Simulation summary

1. Br3KV (P6_3/mmc): r²SCAN linear response, mean field mean-field Néel temperature by linear response 453 K
2. quadruple perovskite Cu3Fe4LaO12: r²SCAN linear response, mean field mean-field Néel temperature by linear response 781 K